Simulation summary

Calculations on triclinic Mg2Zn3CdS2Se4 (P1) (under biaxial strain of -4.5% in the (100) plane) with GGA-PBEsol yield a volume of 22 Å³/atom.
Calculations on CdI2-type SiS2 (P-3m1) (under an applied pressure of 1.5 GPa) with MS1 yield a calculated band gap of 1.9 eV.
With HISS, we obtain for CaMn2Bi2 (P-3m1) (remark: not the ground state; without LO-TO splitting) a top optical phonon of 187 cm-1.
Calculations on orthorhombic In4NP2As (Pmm2) with PET-OMAD-S (machine-learned potential) yield a bulk modulus of 71 GPa.
Calculations on Fr2Li2Hg2Te3Se (C2) with GGA-PBEsol yield a longitudinal speed of sound in a polycrystal of 2.352 km/s, a transverse speed of sound in a polycrystal of 1.338 km/s and an elastic Debye temperature of 139.5 K.
With GGA-PBEsol, we obtain for tetragonal Hf2CN (I4_1/amd) a phonon-limited resistivity at 300 K of 11 μΩ cm.
With DFT-LDA, we obtain for cubic TiPdGe (F-43m) (under biaxial strain of -0.75% in the (110) plane) an energy relative to the unstrained cell of 1.793 meV/atom and a mean in-plane stress, positive in tension of -2.066 GPa.
With r2SCAN meta-GGA, we obtain for tetragonal LaRuSn3 (I4mm) a resistivity from phonons at 300 K (in the basal plane) of 37.34 μΩ cm, a resistivity from phonons at 300 K (along c) of 19.24 μΩ cm, an electron-phonon coupling constant λ of 0.300 and an electrons' mean free path at 300 K of 8.412 nm.